crystal  space group  system  functional  theoretical smallest direct gap [eV]
Al3PAs2  P3m1  (11-20) surface, 8.0 Å film  HSEsol  2.082
SnSiO4  -  (010)-oriented film, ~10 Å slab cut parallel to the {110} planes of the tetragonal parent structure  HSEsol  2.788